r2SCAN+rVV10 run on ZnSiSb2 (space group I-42d), at 600 K finished: frequency below which heat is carried in 100 nm grains (50%) = 54 cm-1, frequency below which heat is carried in 100 nm grains (90%) = 107 cm-1
r2SCAN run on TmBi2O4I (space group P4/mmm) (remark: without LO-TO splitting) finished: highest zone-center phonon = 548 cm-1
r2SCAN+U run on TiVO3 (space group No. 148), temperature: 300 K finished: cubic forces at classical thermal displacements percent of harmonic = 16, four phonon percent of heat carrying phonons scattering = 3, tunnelling percent of conductivity = 2
r2SCAN run on BaRu2P2 (space group No. 139) finished: superconducting temperature at other mu star (0.10) = 0.00 K, superconducting temperature at other mu star (0.16) = 0.00 K
r2SCAN run on SrCa2WN4 (space group No. 61) finished: mean on site force constant (Sr) = 93 N/m, mean on site force constant (Ca) = 124 N/m, mean on site force constant (W) = 852 N/m, mean on site force constant (N) = 234 N/m
r2SCAN run on CsNa2Be6(BO3)5 (space group No. 5) finished: isochoric specific heat at 298 K = 0.772 J/(g K)
r2SCAN run on Zr3Al2 (space group P42/mnm) finished: rms displacement along one axis at 298 K (Zr) = 0.082 Å, rms displacement along one axis at 298 K (Al) = 0.082 Å
r2SCAN+U run on Rb2MnF5 (space group P4/mmm) finished: rms displacement at 298 K (Rb, c) = 0.137 Å, rms displacement at 298 K (Rb, perpendicular to c) = 0.172 Å, rms displacement at 298 K (Mn, c) = 0.088 Å, rms displacement at 298 K (Mn, perpendicular to c) = 0.119 Å, rms displacement at 298 K (F, c) = 0.154 Å, rms displacement at 298 K (F, perpendicular to c) = 0.159 Å
r2SCAN+SOC run on ScPtP (space group No. 62) (remark: The undoped crystal's own electrons and holes change the coefficient by 10 μV/K or more up to 10²⁰ per cm³ at 300 K, up to 10²¹ at 600 K and up to 10²¹ at 900 K, and the second set's often at heavier doping and lower temperature too. Those values, of which some even have their sign reversed, hang on the overlap, and on giving electrons and holes the same relaxation time. r2SCAN can close a real gap. HSE06 gives these bands no gap) finished: undoped Seebeck coefficient with scattering by density of states (300 K) = -25 μV/K, undoped Seebeck coefficient with scattering by density of states (600 K) = -31 μV/K, undoped Seebeck coefficient with scattering by density of states (900 K) = -28 μV/K
r2SCAN+SOC run on cubic double perovskite Sr2MgTeO6, electrons in the conduction band finished: Seebeck coefficient at 600 K (doping 1e+18 per cm³) = -466 μV/K, Seebeck coefficient at 600 K (doping 1e+19 per cm³) = -272 μV/K, Seebeck coefficient at 600 K (doping 1e+20 per cm³) = -106 μV/K
r2SCAN run on Li2PO2N (space group Cmc21) finished: electron Frohlich coupling = 1.74, electron polaron binding = 178 meV, electron polaron mass = 0.83 m_e, hole Frohlich coupling = 6.11, mean longitudinal polar phonon = 100 meV
r2SCAN+U run on MnSnO4 (space group No. 65), temperature: 600 K finished: median speed (heat carriers along the best direction) = 3.6 km/s, median lifetime (heat carriers along the best direction) = 4.0 ps